Simulation summary

formula  symmetry  case  observed  functional  work function [eV]
Y2Co2Si2C(001) surface  C2/m  -  -  r2SCAN meta-GGA  3.12
L12-ordered Cu3Ag(110) surface  -  -  -  r2SCAN meta-GGA  4.45
hexagonal close-packed aluminium(20-21) surface  -  -  Al (phase not stated): work function 4.3 eV (very clean surface, typical value)  r2SCAN meta-GGA  4.18
Pd4Cu3Sb  P4/mmm  (112) surface  -  r2SCAN+rVV10  4.92